Simulation summary

Crystal  Space group  System  Theory  Remark  Result
gaseous CrO2H2⁻  -  doublet, anion of: dihydridodioxochromium  ωB97X-D3(BJ)  -  Hirshfeld charge on the Cr atom 0.36 e; Hirshfeld charge on each O atom -0.49 e; Hirshfeld charge on each H atom -0.19 e; Hirshfeld spin population on the Cr atom 1.08; Hirshfeld spin population on each O atom -0.04; Hirshfeld spin population on each H atom 0.00
bare Cu(111)  -  dichlorobis(cyclopentadienyl)hafnium adsorbed on a full inhibitor layer of acetylacetone (enol) (bound by Hacac → C5H7O2* + ½ H2; 2.7 per nm²), 1.48 nm² cell  r2SCAN+rVV10  the inhibitors move aside, over an unknown barrier  shortest distance from the molecule's C to the surface's Cu 3.04 Å; height of the precursor's Hf above the undisturbed layer's top heavy atom 1.6 Å; net Bader charge of the adsorbed molecule -0.04 e
F occupying the oxygen site in underdense a-InGaZnO₄ (ρ = 5.24 g cm⁻³)  -  in place of an O atom that had two Ga neighbors at 1.81 and 1.86 Å and one Zn neighbor at 2.00 Å  HSE06 (relaxed in HSE06)  a learned potential made the glass; not checked against measurements; one site in one model  reaction energy of filling the O vacancy (negative if favourable) (from ½F2, charge 0 when empty and +1 when filled, Fermi level at the conduction band minimum) -4.34 eV; reaction energy of filling the O vacancy (negative if favourable) (from ½F2, charge +2 when empty and +1 when filled, Fermi level at the conduction band minimum) -5.64 eV
an extra Cu atom in amorphous La2Si2O7  -  charge +2, Fermi level at mid-gap, mean over cells' lowest sites  DD-PBE0 on r2SCAN geometries  not checked against measurements; a learned potential made the glass  solution energy (against a free Cu atom) -2.37 eV
hexagonal TaSi₂  P6₂22  W diffusion by exchange with a vacancy, substitutional on the Ta site, paired with a Ta vacancy, chemical potentials limited by the elemental phases or spontaneous vacancy formation, competing compounds neglected  optB86b-vdW on r2SCAN geometries  the same calculation in r2SCAN missed its lab check; a lower path may be missing; diffusion in real samples may be far faster  activation energy of diffusion with equilibrium vacancies (Ta-rich) 8.52 eV; activation energy of diffusion with equilibrium vacancies (Si-rich) 7.15 eV
H/Ge(111) at a coverage of one H on every top-layer Ge atom  -  etch step (*Ge)3GeH + HF(g) + HF(g) → (*Ge)3GeF + HF(g) + H2(g) (HF replacing H, with a second HF as the proton's relay), lateral cell size: 1.25 nm²  HSE06-D3(BJ)//r2SCAN+rVV10 with a CCSD(T) cluster correction  not checked against measurements  co-adsorption energy of both molecules before reaction (negative if bound) -0.39 eV; reaction energy (from the separated reactants to the separated products) -0.24 eV; reaction energy (from the separated reactants to the adsorbed products, before desorption) -0.67 eV; desorption energy of both gaseous products 0.43 eV
α-quartz SiO₂  P3₂21  F-As pair (Fᵢ–As_Si), charge -1, spin 1/2, about C1 symmetry, nucleus: O with 1 Si at 1.59 Å and 1 As at 1.85 Å, 1.85 Å from the atom with the most spin  DD-PBE0 on HSE06 geometries  this charge is never the stable one; the sign means little, as η is near 1  quadrupole coupling eQVzz/h of ¹⁷O -5.65 MHz
hydroxylated m-HfO₂(1̄11) surface (OH coverage: 2.3 nm⁻² terminal, 2.3 nm⁻² bridging)  -  band of the Hf-Cl stretch of Cl bonded to Hf (one mode per cell) at the reacting site after the step O-H* + O-HfCl3* → (O)2HfCl2* + HCl (earlier: HfCl4 binds at O-H and loses Cl as HCl), slab model with a cell area of 1.3 nm²  rev-vdW-DF2  not checked against measurements; the product may have lower forms  infrared intensity (per cell, field normal to the surface) 10 km/mol
h-BN  -  O atom occupying a N lattice site (ON)  DD-RSH-CAM  a charge may not be stable; this method missed its lab check on levels  emission width at 300 K (hole capture at charge 0) 0.96 eV
the gas-phase dissociative ionization e⁻ + Fe(CO)3(PH3) → Fe(CO)2(PH3) + CO⁺ + 2 e⁻  -  -  PBE0-D3(BJ)//ωB97X-D3(BJ)  not checked against measurements; the double hybrid and the other functionals disagree; a ground state's spin is unsure  thermochemical threshold energy at 0 K 15.54 eV
lone iridium atom on a free-standing one-layer 1H-WS₂ membrane with a small pore of two neighbouring missing S columns  -  relaxed adsorption geometry  r2SCAN+rVV10  -  Bader charge of Ir -0.49 e; Hirshfeld moment of Ir 0.61 μB; net spin moment 1 μB; shortest Ir-W distance 2.44 Å
β-Si₃N₄ (0001) surface with NH₂ and NH densities of 6.0 and 6.0 nm⁻², respectively  -  reaction N-H* + CoCp2 → N-Co(C5H5)* + CpH (first ligand exchange), 1.50 nm² simulation cell  RPBE//r2SCAN+rVV10  r2SCAN+rVV10 missed its lab check on barriers; a spin crossing wasn't calculated  activation barrier (from the adsorbed state) 2.67 eV; transition-state energy (relative to the separated reactants) 2.97 eV; reverse barrier (from the adsorbed products) 0.44 eV; overall barrier (largest rise from any state to a later one, desorption included) 2.97 eV
amorphous oxide with a metal composition of In:Ga:Zn = 2:1:2  -  Zn atom (neighbours O at 1.90, 2.03 and 2.06 Å; nearest metal Zn at 2.61 Å; 2.2 Å from the defect) at an O vacancy (charge +1; the missing O was bonded to 1 In, 1 Ga and 1 Zn; nearest metals In at 2.1 Å, Zn at 2.2 Å, Ga at 2.5 Å, Zn at 3.4 Å and Zn at 3.5 Å)  LAK on r2SCAN geometries  not checked against measurements; a learned potential made the glass; it may ionize in a larger cell; the isotropic part lacks core polarization; this form is never the stable one in HSE06  isotropic ⁶⁷Zn hyperfine coupling 144 MHz; principal ⁶⁷Zn hyperfine value (smallest in size) 135 MHz; principal ⁶⁷Zn hyperfine value (middle in size) 137 MHz; principal ⁶⁷Zn hyperfine value (largest in size) 159 MHz
amorphous In-Zn oxide (In:Zn = 1:5)  -  O atom (bonded to 1 In and 3 Zn; 2.95 Å from the defect) at an O vacancy holding two H (charge +2; as one H on metal and a hydroxyl; the missing O was bonded to 1 In and 3 Zn; nearest metals Zn at 1.9 Å, Zn at 2.2 Å, In at 2.3 Å, Zn at 2.8 Å and Zn at 3.1 Å)  HSE06 on r2SCAN geometries  such values missed their lab check; a learned potential made the glass  quadrupole coupling C_Q of ¹⁷O -3.66 MHz
a-La₂O₃ on a-SiO₂  -  Si atom (bonded to 4 O at 1.62 to 1.63 Å; 5.8 Å into the amorphous SiO2 from the interface) in a stack  HSE06 hybrid DFT  one small model of the interface  intrinsic-atomic-orbital (IAO) charge of Si (ground state) 1.83 e
loss of one O atom from adsorbed MoOCl₄ to the Mo(110) surface, leaving MoCl₄* and O*, at an oxygen precoverage of 10.7 atoms per nm²  -  periodic surface cell of 1.12 square nanometres  harmonic transition-state theory on RPBE//rev-vdW-DF2  the layer has a lower arrangement that the search missed; the barrier may be far too high, as the path may not begin at the reactant's lowest pose; the layer rearranges into a higher form than its reference, and a lower one may exist; may be too fast, as any rise to the separated fragments isn't counted  log10 of the reaction probability per collision from the gas (300 °C, if the layer doesn't block it) -11.3
amorphous In-Zn oxide (In:Zn = 5:1)  -  O atom (bonded to 3 In; 3.21 Å from the defect) at an O vacancy (charge 0; the missing O was bonded to 3 In; nearest metals In at 1.9 Å, In at 2.5 Å, In at 2.5 Å, In at 3.1 Å and In at 3.3 Å)  HSE06 on r2SCAN geometries  such values missed their lab check; a learned potential made the glass; it may ionize in a larger cell  quadrupole coupling C_Q of ¹⁷O 3.37 MHz
antipolar orthorhombic (Pbca) ZrO2 with Y on 6.25% of the cation sites and compensating vacancies on 1.56% of the O sites  -  clamped to the polar phase's (111) plane at -1% biaxial strain, in its own lowest orientation, one quasi-random Zr30Y2O63 cell  DFT-LDA  not checked against measurements  energy relative to the polar Pca21 film -8.8 meV per formula unit
bare Ru(0001) slab  -  reaction [C5H6O2]H* + Ru(EtCp)(dmpd) → [C5H6O2]Ru(EtCp)* + Hdmpd (Ru(EtCp)(dmpd) = (2,4-dimethylpentadienyl)(ethylcyclopentadienyl)ruthenium) at a full inhibitor layer of acetylacetone (enol) (bound by Hacac → C5H7O2* + ½ H2; 2.5 per nm²), surface cell area 1.57 nm², p = 10 Pa  transition-state theory on rev-vdW-DF2//r2SCAN+rVV10  not checked against measurements; from a constrained structure, not a true saddle; the top may be a constrained point on the way into the layer; with estimated vibrations  log10 of the net rate per site in s⁻¹, ignoring competing reactions (150 °C) -15.7; log10 of the net rate per site in s⁻¹, ignoring competing reactions (250 °C) -12.9; log10 of the net rate per site in s⁻¹, ignoring competing reactions (350 °C) -11.0
the reaction SiH3SiH2SiH2* → SiH3SiH2* + SiH2* on Si-terminated tetragonal MoSi2(112)  -  -  harmonic transition-state theory on rev-vdW-DF2  this method missed its lab check on barriers  log10 of the forward rate constant in s⁻¹ (200 °C) 6.3; log10 of the forward rate constant in s⁻¹ (300 °C) 7.4; log10 of the forward rate constant in s⁻¹ (400 °C) 8.2; log10 of the backward rate constant in s⁻¹ (300 °C, per site at unit coverages) 3.0
Al(Me-amd)(CH3)2 adsorbed on Co(0001)  -  Me-amd: N,N'-dimethylacetamidinate  rev-vdW-DF2  -  shortest bond from adsorbate Al to surface Co 2.56 Å; shortest bond from adsorbate N to surface Co 1.99 Å; Al-C bond length within the adsorbate 2.00 Å; Al-N bond length within the adsorbate 2.05 Å; longest C-N bond length within the adsorbate 1.48 Å; C-C bond length within the adsorbate 1.50 Å
oxygen vacancy with incorporated nitrogen near the interface between amorphous Al₂O₃ and the amorphous InGaZnO₄ beneath it  -  distance from interface 2 into the amorphous Al₂O₃: 0.4 Å  HSE06 hybrid DFT  one site in one model; this method missed its lab check  isotropic N-14 hyperfine coupling of the atom with the most spin (charge state +4) 45.1 MHz
AlMe2Cl adsorbed on hydroxylated rutile SnO2(110), with 4.7 terminal OH and 4.7 bridging OH per nm²  -  undissociated, 0.78 molecules/nm²  RPBE-D3//r2SCAN+rVV10  not checked against measurements; depends on the slab's thickness; at best metastable, as a reacted form is lower in r2SCAN+rVV10; a bond of the surface opens  adsorption energy (against half a free [AlMe2Cl]2 molecule) -0.90 eV
reaction Ir(acac)3* → Ir(CH3C(O)CC(CH3)O)(acac)2* + H* on Ir(111) precovered with 7.4 Si per nm²  -  1.61 nm² cell, acac: acetylacetonate  RPBE//rev-vdW-DF2  -  activation barrier from the adsorbed reactant 0.86 eV; energy of the transition state relative to the gas-phase reactant 0.74 eV; energy of the transition state less that on the clean surface, both relative to the gas -1.33 eV